Computed values

Calculations on LiEuCl3 (Cmcm) with r²SCAN+rVV10 yield an E_f of -2.54 eV atom⁻¹.